HSE06-D3(BJ)//r2SCAN+rVV10 gives the etch step (*Ge)2(*GeH)Si(OH) + HF(g) + HF(g) → (*Ge)(*GeH)SiF(OH) + *GeH + HF(g) (HF breaking the Si-Ge back bond, with a second HF as the proton's relay) on slab of Si0.5Ge0.5(100) with OH and H bonded to the Si and Ge atoms of each dimer, respectively, on alternating sides of the row (at the silicon atom that originally has one 1.66 Å Si-O bond and 2.39, 2.39 and 2.46 Å Si-Ge bonds, losing the 2.39 Å bond, 1.22 nm² per cell) (remark: r2SCAN+rVV10 missed its lab check on barriers; one random arrangement of the alloy) an E_a (from the adsorbed state) of 1.67 eV, a transition-state energy relative to the separated reactants of 0.37 eV and a ΔE‡_rev (adsorbed products → TS) of 1.19 eV.
DFT (PBEsol) predicts that the band of the O-H stretch of OH bonded to Si (one mode per cell) at the reacting site before the step O-SiMe3* + ZrCp(NMe2)3 → O-Zr(C5H5)(NMe2)2* + SiMe3(NMe2) (earlier: SiMe3(NMe2) binds at O-H and loses NMe2 as HNMe2) on α-cristobalite SiO2(101) with a single-silanol density of 4.9 nm⁻² (slab model with a cell area of 1.6 nm²) (remark: not checked against measurements) has an I_IR per cell (E ⊥ surface) of 30 km/mol.
ωB97M-V/SMD//B3LYP-D4 gives aqueous-phase Si-N cleavage by HF + HCl in Si(OH)3-NHSi(OH)3 (SiN cluster model) (associative reaction path, 1 M etchant as a preformed complex, 3 added explicit waters) (remark: this method missed its lab check) a reactant complex (RC) electronic energy relative to infinitely separated reactants of -69.3 kJ/mol, an electronic energy of TS1 (Si–F bond formation and H transfer) relative to the separated reactants of -65.3 kJ/mol, an adduct-intermediate electronic energy measured from the reactants at infinite separation of -125.8 kJ/mol, a ΔE(TS2, Si–N cleavage) relative to separated reactants of -108.5 kJ/mol and an E_el(product complex) − E_el(separated reactants) of -160.5 kJ/mol.
hybrid DFT (HSE06) predicts that free-standing 2H-WS2 monolayer with an adsorbed Ca atom (remark: depends on the cell's size; not checked against measurements) has an E_f(q = 0), μ_Ca = μ(fcc Ca) of 1.20 eV.
DFT (r2SCAN) gives a Mg–vacancy defect pair (Mg_Ga–v_Ga) in β-Ga2O3 (on the 4-fold O-coordinated Ga site (mean Ga–O 1.84 Å) and the 6-fold O-coordinated Ga site (mean Ga–O 2.00 Å), magnetic moment 1 μB in the +1 charge state and 2 μB in the 0 state, metastable configuration for charges +1 and 0) (remark: the same atoms are lower as another defect; may be a broken-symmetry spin state; one charge is never the lowest (negative U); the pair isn't bound at some charges) a mass-weighted displacement ΔQ between charge states +1 and 0 of 2.30 amu^½ Å and a largest shift in atomic position between the relaxed +1 and 0 charge states of 0.15 Å.
hybrid DFT (HSE06) predicts that a Zn–vacancy defect pair (Zn_Al–v_Al) in w-AlN (spin magnetic moments of 2 and 3 μB in charge states 0 and -1, respectively) (remark: the spin is unsure; may be a broken-symmetry spin state; such values missed their lab check) has a free-to-bound emission linewidth at 0 K (electron capture in charge state 0) of 0.42 eV and an emission FWHM at 0 K for hole capture in charge state -1 of 0.48 eV.
hybrid DFT (HSE06) gives a regular Si-Si bond with added 2 H near the interface of SiO2 on relaxed Si0.25Ge0.75(001) (at a depth of 0.7 Å in the Si0.25Ge0.75 from interface 2) (remark: one site in one model; the passivant doesn't stay bonded at the defect) a total spin magnetic moment (q = +2) of 0.00 Bohr magnetons.
rev-vdW-DF2//r2SCAN+rVV10 predicts that the reaction O-H* + MoO2Cl2 → O-MoO2Cl* + HCl (first ligand exchange) on amorphous HfO2 with 6.7 OH groups per square nanometer (1.19 nm² simulation cell) (remark: r2SCAN+rVV10 missed its lab check on barriers; one patch of a glass that a learned potential made; other bonds change too; the path ends above the lowest product, and the step's own rise may be far lower; the saddle may be that of another motion) has an overall energy barrier including desorption (largest rise from any state to a later one) of 1.08 eV.
rev-vdW-DF2 predicts that the reaction SiHBr3* → SiHBr2* + Br* on W(110) (remark: it probably has a faster way to split) has a breaking Si-Br bond distance at the TS of 2.42 Å, a TS imaginary mode frequency with a frozen slab (absolute value) of 165 cm⁻¹, a net atomic Bader charges summed over the adsorbate in the transition state of -0.35 e and a zero-point energy correction to the forward activation energy of -0.03 eV.
rev-vdW-DF2 gives the step N2H4* → NH2NH* + H* on COD-precovered Ru(0001) (1.3 COD/nm²) (1.59 nm² cell, cod: 1,5-cyclooctadiene) (remark: this method missed its lab check on clean surfaces' barriers; the clean surface's cell may differ in width) a transition-state destabilization relative to the clean surface, both energies referenced to the gas (positive = less stable) of 0.34 eV.
PBE0-D3(BJ)/SMD//B3LYP-D4 gives the aqueous cleavage of the Si-O bond of Si-OH at a corner of the cage Si4O6, whose other corners bear H (a cluster model of SiO2) by F⁻ (3 further explicit waters, etchant at 1 mol/L, associative path) (remark: this method missed its lab check) a Gibbs free energy of the intermediate (adduct) relative to the separated reactants at 25 °C of 3.0 kJ/mol, a free-energy change from the separated reactants to the second transition state (Si–O bond scission accompanied by hydrogen transfer) at 25 °C of 107.3 kJ/mol and a Gibbs free energy of the product complex relative to the separated reactants at 25 °C of 102.6 kJ/mol.
DD-PBE0 on HSE06 geometries predicts that a substitutional Pt impurity in C (space group Fd-3m, cubic) (charge -2, spin 1, about C3v symmetry, nucleus: Pt with 7 C at 1.89 to 2.52 Å, part of the defect and with the most spin) (remark: transition-metal guests' couplings missed their lab check; the ground state is unsure; much of the isotropic part may be the PAW potential's error; the orbital term is left out, and may be large) has an isotropic ¹⁹⁵Pt hyperfine coupling constant A_iso of -390 MHz.
r2SCAN on HSE06 geometries gives interstitial Ir in α-Al2O3 (charge -2, spin 1/2, about C1 symmetry, nucleus: Al with 4 O at 1.78 to 1.92 Å and 1 Ir at 2.21 Å, 2.21 Å from the atom with the most spin) (remark: a lower, rearranged state exists) an e²qQ/h of ²⁷Al of -18.6 MHz and a ∫(ρ↑ − ρ↓) dV over the atom's Voronoi cell of -0.003 electrons.
DFT (r2SCAN) gives a Zn atom (bonded to 4 O; 2.65 Å from the defect) at interstitial H (charge -1; as a hydroxyl; nearest metals Zn at 2.3 Å, Zn at 2.4 Å, Zn at 2.7 Å, In at 2.7 Å and In at 3.0 Å) in amorphous oxide of In and Zn in the atomic ratio 2:1 (remark: not checked against measurements; a learned potential made the glass; it may ionize in a larger cell; metals trap two of the electrons, and in HSE06 such forms are almost never as stable as charge +1; without the cell's charged background, about 0.2 eV higher per unit of positive charge; with the core hole its sign may differ) an initial-state Zn 1s core-level binding energy shift relative to the Zn average in the defect-free film of 0.69 eV and a Zn 1s binding energy shift in the initial-state approximation, relative to the same atom without the defect of 0.28 eV.
HISS gives H_i defect in amorphous In-Ga-Sn oxide, cation ratio In:Ga:Sn = 1:1:1 (averaged across sites) (remark: a learned potential made the glass; not checked against measurements; some of its traps are shallow in r2SCAN, and may ionise in a larger cell) an energy of a hydroxyl with two nearby trapped electrons relative to the hydride in charge state -1 of -0.94 eV.
hybrid DFT (HSE06) gives a silicon dangling bond back-bonded to three oxygen atoms near the interface of SiO2 with Si(001) (3.1 Å into the amorphous SiO2 from interface 1, total charge 0, reaction: Si• + H2O → Si-OH + H) (remark: one path at one site in one model; the bonds that change differ from those named; the released atom ends up bonded, not free; not checked against measurements) a backward barrier of 1.66 eV.
DD-PBE0 on HSE06 geometries gives Si on Ga's site next to a vacancy of Ga in zinc-blende GaAs (space group F-43m) (charge 0, spin 1, about C1 symmetry, nucleus: Ga with 4 As at 2.45 to 2.47 Å, 2.45 Å from the atom with the most spin) (remark: the ground state is unsure; the isotropic part lacks core polarization) a Fermi contact term for ⁶⁹Ga of -22.2 MHz and a ⁶⁹Ga anisotropic hyperfine parameter b (A∥ = a + 2b) of 2.35 MHz.
HSE06-D3(BJ)//r2SCAN+rVV10 gives the etch step (*Si)(*SiH)2SiH + Br2(g) → (*SiH)2SiHBr + *SiBr (Br2 breaking the Si-Si back bond) on (110) surface of silicon with every outermost atom terminated by a single hydrogen atom (lateral cell size: 1.25 nm²) (remark: its k-points omit Γ, so the gap may be too wide) a computed electronic gap of the starting thin slab model, counting surface states of 2.51 eV, a pre-reaction highest occupied energy level of the slab with respect to vacuum of -5.54 eV, an E_LUMO (slab, before reaction, vs. vacuum) of -3.03 eV, a computed gap between the highest occupied and lowest unoccupied levels of the thin slab, surface states included, after the step and loss of any gaseous product of 2.53 eV, a vacuum-referenced energy of the slab's highest occupied state after reaction and desorption of any volatile product of -5.96 eV and a vacuum-aligned lowest unoccupied level of the product slab, free of gaseous products of -3.43 eV.
DFT (r2SCAN) gives O_As at the Al core of the 90° Shockley partial dislocation in AlAs (space group F-43m, cubic) (Burgers vector 1/6⟨112⟩, line along ⟨110⟩, glide plane (111), core structure: glide set, with the double-period reconstruction, one defect per 16.1 Å of line) (remark: this method missed its lab check in Si; includes the potential of a charged line, which depends on the cell) a segregation energy to the dislocation for charge state +1, sign chosen so that positive means attraction of 1.47 eV.
optB88-vdW//rev-vdW-DF2 gives HCOOH(ads) → COOH(ads) + H(ads) on Mo(110) at a C6H6 precoverage of 1.7 nm⁻² (periodic surface cell of 1.75 square nanometres) (remark: the same calculation in rev-vdW-DF2 missed its lab check on clean surfaces' barriers; the barrier may be too high, as the path starts above the reactants' lowest state; the clean surface's cell may differ in width) a transition-state destabilization relative to the clean surface, both energies referenced to the gas (positive = less stable) of -0.08 eV.
rev-vdW-DF2 predicts that an ordered monolayer of the sulfonic acid C6H6O3S (R-SO3H → RSO3* + H*, R = phenyl, H* on a surface anion) on bare rutile TiO2(110) (5.23 molecules per nm², 2 per cell) (remark: not checked against measurements; sensitive to the slab's thickness; not every molecule is bonded to the surface; protons moved, so the layer isn't quite the equation's product) has a monolayer formation energy per molecule from the uncoated substrate and the vapor (negative values favorable) of -1.68 eV and an energy change per unit area on reaction of the gas with the uncoated surface (negative if energy is released) of -8.8 eV/nm².
HISS predicts that an O vacancy holding one H in amorphous Sn-Zn oxide (Sn:Zn = 1:1) (mean over sites, Fermi level at the conduction band minimum, against ½O2 and ½H2) (remark: a learned potential made the glass; not checked against measurements; some of its traps are shallow in r2SCAN, and may ionise in a larger cell) has an energy of formation for charge state -1 of 4.05 eV.
LAK on r2SCAN geometries predicts that an In atom (bonded to 5 O; 2.52 Å from the defect) at an O vacancy with one H 2.6 Å away (charge -1; as H on metal; the missing O was bonded to 4 In; the metals nearest to the vacant site are In at 1.8 Å, In at 2.1 Å, In at 2.3 Å, In at 3.0 Å and In at 3.9 Å) in In2O3 with an amorphous structure (remark: such values missed their lab check, which had only other elements; a learned potential made the glass; it may ionize in a larger cell; metals trap two of the electrons, and in HSE06 such forms are almost never as stable as charge +1) has a quadrupole coupling constant C_Q of ¹¹⁵In of -183 MHz.
PBEsol on HSE06 geometries predicts that a Sr–Y defect pair (Sr_Hf–Y_Hf) in ordered Hf0.5Zr0.5O2 (space group Pc, monoclinic) (polar orthorhombic phase, Hf and Zr in alternate (001) planes, charge 0, spin 1/2, about C1 symmetry, nucleus: Y with 8 O at 2.11 to 2.53 Å, part of the defect, 4.35 Å from the atom with the most spin) (remark: a lower, rearranged state exists) has a ∫(ρ↑ − ρ↓) dV over the atom's Voronoi cell of 0.001 electrons.
HSE06 on r2SCAN geometries gives an O atom (bonded to 1 In and 2 Zn at 1.96 to 2.01 Å) in non-crystalline In–Ga–Zn oxide with [In]:[Ga]:[Zn] = 3:1:1 (melt-quench model no. 7, without defects) (remark: such values missed their lab check; a learned potential made the glass) a ¹⁷O NMR quadrupolar coupling parameter C_Q of 5.69 MHz.
RPBE on rescaled PBEsol geometries gives decohesion between adjacent (001) planes in FePt (space group P4/mmm, tetragonal) (Strukturbericht L1_0, initial layer spacing d = 1.86 Å across the cut, half-crystals ending in Fe and Pt respectively) (remark: not checked against measurements) a relaxed W_sep (1×1 cell, total for the two surfaces) of 3.88 J/m^2, an unrelaxed work of separation (both surfaces combined) of 3.97 J/m^2 and an ideal cleavage strength (rigid separation, estimated at the opening where the PBEsol stress peaks) of 27.8 GPa.
r2SCAN ΔSCF gives an O atom (neighbours Zn at 2.00 Å (which has 4 O), Zn at 2.02 Å (4 O), Zn at 2.07 Å (4 O), In at 2.12 Å (4 O); 2.32 Å from the defect) at an O vacancy (charge +2; the missing O was bonded to 2 In and 1 Zn; nearest metals Zn at 2.1 Å, In at 2.4 Å, In at 2.8 Å, Zn at 3.1 Å and Zn at 3.1 Å) in non-crystalline In–Ga–Zn oxide with [In]:[Ga]:[Zn] = 2:1:3 (remark: not checked against measurements; a learned potential made the glass; includes a lasting rearrangement of the glass; without the cell's charged background, about 0.2 eV higher per unit of positive charge) an O 1s binding energy relative to the average for oxygen in the defect-free film of 0.55 eV.
DFT (r2SCAN) predicts that a Zn atom (bonded to 5 O; 3.31 Å from the defect) at an O vacancy holding one H (charge -1; as H on metal; the missing O was bonded to 1 In, 1 Ga and 1 Zn; nearest metals Zn at 1.5 Å, In at 2.1 Å, Ga at 2.5 Å, Zn at 3.3 Å and Zn at 3.4 Å) in amorphous In-Ga-Zn oxide (In:Ga:Zn = 5:1:3) (remark: such values missed their lab check; a learned potential made the glass; it may ionize in a larger cell; metals trap two of the electrons, and in HSE06 such forms are almost never as stable as charge +1) has a ⁶⁷Zn quadrupolar coupling constant C_Q of 18.2 MHz and an asymmetry parameter of the nuclear quadrupole interaction of 0.83.
ωB97M-V/SMD//B3LYP-D4 with 12 explicit outer waters predicts that [Ce(C2O4)2(H2O)5] dissolved in water (capped square antiprismatic, singlet, ligand bound by 4 carboxyl O; ligand, in any protonation state: oxalate) has a total charge on the outer waters from IAO population analysis of 0.27 e.
PBEsol ΔSCF on r2SCAN+rVV10 geometries predicts that a surface O atom (bonded to H and Zn, and to Si of the adsorbate; donating an H bond to O; 0.5 Å above the adsorbate-free surface's top heavy atom) beside intact adsorbed SiMe2(NMe2)2 on hydroxylated wz-ZnO(0001) (5.6 μ-OH nm⁻²) (adsorbed at an areal density of 0.92/nm²) (remark: its lab check passed, but had no case like this; the slab has an unscreened polarization field; the slab's own field lowers the top's lines by roughly 0.2 eV against the substrate's; a bond of the surface opens) has an E_B(O 1s) (adsorbate-free surface E_vac = 0, calibrated to one experimental line) of 534.57 eV and an O 1s core-level shift with respect to the substrate line of 1.05 eV.
rev-vdW-DF2 with HSE06 band edges predicts that Bi replacing Al in alpha-AlF3 (space group R-3c, rhombohedral) (chemical potentials referenced to the elemental phases) (remark: not checked against measurements) has a defect formation energy E^f for a mid-gap Fermi level of 6.68 eV and a preferred defect charge q with the electron chemical potential at mid-gap of 0.00 e.
DFT (r2SCAN) predicts that titanium at the coherent heterophase boundary joining the (111) plane of rhodium to the (0001) plane of ruthenium (in place of rhodium at 3.3 Å from the interface, solute coverage of one atom per 0.75 nm², 1 surface cells matched to 1, twisted by 0°, ruthenium under -0.6% and -0.6% strain) (remark: not checked against measurements; an idealized interface, with no sites tried inside the Ru) has an E_seg relative to a substitutional site in bulk Rh (negative if bound) of 0.15 eV.